{"formula": "orthorhombic Bi4Ba3", "sg": "Fdd2, orthorhombic", "case": "temperature: 600, bands: hse06", "xc": "Boltzmann transport with scattering in proportion to the density of states (r2SCAN's bands fitted to HSE06's, with spin-orbit coupling)", "Seebeck coefficient S at 600 K and zero doping for a scattering rate proportional to the density of states [μV K⁻¹]": -138}
{"formula": "hexagonal WB4 (tungsten tetraboride)", "sg": "P63/mmc, hexagonal", "case": "temperature: 600, bands: hse06", "xc": "Boltzmann transport with scattering in proportion to the density of states (r2SCAN's bands fitted to HSE06's, with spin-orbit coupling)", "Seebeck coefficient S at 600 K and zero doping for a scattering rate proportional to the density of states [μV K⁻¹]": -33}
{"formula": "orthorhombic PtGeTe", "sg": "Pca21, orthorhombic", "xc": "Boltzmann transport with scattering in proportion to the density of states (r2SCAN's bands fitted to HSE06's, with spin-orbit coupling)", "Seebeck coefficient S at 600 K and zero doping for a scattering rate proportional to the density of states [μV K⁻¹]": 88, "Seebeck coefficient α with DOS-proportional scattering at an n-type doping level of 10²¹ cm⁻³ and 600 K [μV K⁻¹]": -16, "thermoelectric power for 10²¹ holes/cm³ at 600 K assuming a relaxation time inversely proportional to the density of states [μV K⁻¹]": 29}
{"formula": "LuBi", "sg": "P-6m2", "xc": "Boltzmann transport with scattering in proportion to the density of states (r2SCAN's bands fitted to HSE06's, with spin-orbit coupling)", "Seebeck coefficient S at 600 K and zero doping for a scattering rate proportional to the density of states [μV K⁻¹]": 74, "thermoelectric power for 10²⁰ electrons/cm³ at 600 K assuming a relaxation time inversely proportional to the density of states [μV K⁻¹]": 78, "thermoelectric power for 10²⁰ holes/cm³ at 600 K in the DOS scattering model [μV K⁻¹]": 68}
{"formula": "cubic OsTe2 (osmium ditelluride)", "sg": "Pa-3, cubic", "case": "temperature: 600, bands: hse06", "xc": "Boltzmann transport with scattering in proportion to the density of states (r2SCAN's bands fitted to HSE06's, without spin-orbit coupling)", "Seebeck coefficient S at 600 K and zero doping for a scattering rate proportional to the density of states [μV K⁻¹]": -352}
{"formula": "rock salt lanthanum nitride", "sg": "Fm-3m, cubic", "case": "temperature: 600, bands: hse06", "xc": "Boltzmann transport with scattering in proportion to the density of states (r2SCAN's bands fitted to HSE06's, with spin-orbit coupling)", "Seebeck coefficient S at 600 K and zero doping for a scattering rate proportional to the density of states [μV K⁻¹]": -516}
{"formula": "tetragonal CdSb2", "sg": "I4122, tetragonal", "case": "temperature: 600, bands: hse06", "xc": "Boltzmann transport with scattering in proportion to the density of states (r2SCAN's bands fitted to HSE06's, with spin-orbit coupling)", "Seebeck coefficient S at 600 K and zero doping for a scattering rate proportional to the density of states [μV K⁻¹]": -306}
{"formula": "orthorhombic Sb2Te3 (antimony telluride)", "sg": "Pnma, orthorhombic", "case": "temperature: 600, bands: hse06", "xc": "Boltzmann transport with scattering in proportion to the density of states (r2SCAN's bands fitted to HSE06's, with spin-orbit coupling)", "Seebeck coefficient S at 600 K and zero doping for a scattering rate proportional to the density of states [μV K⁻¹]": 61}